First-principles data

| crystal | case | method | remark | result |
|---|---|---|---|---|
| freestanding (101)-oriented Hf0.5Zr0.5O2 thin film 12 cation layers thick, cut from the ferroelectric orthorhombic Pca2_1 phase | polar axis c, Hf and Zr in alternate planes, with 1 × (OH⁻ added on the positive face and H⁺ added on the negative face) per 37 Å² cell | r2SCAN+rVV10 | not checked against measurements | relaxation of the metal-layer spacing d_7,8 compared with the bulk crystal (first layer on the positive side of the polarization) -0.4 %; relaxation of the metal-layer spacing d_8,9 compared with the bulk crystal (first layer on the positive side of the polarization) 0.7 %; relaxation of the metal-layer spacing d_9,10 compared with the bulk crystal (first layer on the positive side of the polarization) -1.5 %; relaxation of the metal-layer spacing d_10,11 compared with the bulk crystal (first layer on the positive side of the polarization) 4.9 %; relaxation of the metal-layer spacing d_11,12 compared with the bulk crystal (first layer on the positive side of the polarization) -10.4 % |
| freestanding (101)-oriented ZrO2 thin film 8 cation layers thick, cut from the ferroelectric orthorhombic Pca2_1 phase | polar axis c, with 1 × (NH2⁻ added on the positive face and H⁺ added on the negative face) per 37 Å² cell | r2SCAN+rVV10 | not checked against measurements | relaxation of the metal-layer spacing d_7,8 compared with the bulk crystal (first layer on the positive side of the polarization) -10.5 % |
| freestanding (011)-oriented HfO2 thin film 8 cation layers thick, cut from the ferroelectric orthorhombic Pca2_1 phase | polar axis c, with 2 H2O taken up on each face and 1 × (H⁺ taken off on the positive face and H⁺ added on the negative face) per 37 Å² cell | r2SCAN+rVV10 | not checked against measurements | relaxation of the metal-layer spacing d_7,8 compared with the bulk crystal (first layer on the positive side of the polarization) -4.5 % |